S_Cu substitution at the (101)[010] STGB in θ-CuAl2, 1.08 solute atoms per nm²
functional: r²SCAN
remark: not checked against measurements; a lower structure of the clean boundary exists
minimum E_seg with respect to an equivalent bulk CuAl2 site (negative if bound): -0.94 eV